Task: estimate the rev-vdW-DF2 result for adsorbed (CH3)3CNH2 on the iridium (111) surface already bearing 1.9 methylcyclopentadienyl groups per square nanometer (lateral cell area: 1.61 nm²).
Answer: d_min(N–Ir), adsorbate N to surface Ir 2.19 Å, max. C-C bond length (adsorbate) 1.54 Å and length of the C–N bond in the adsorbed state 1.51 Å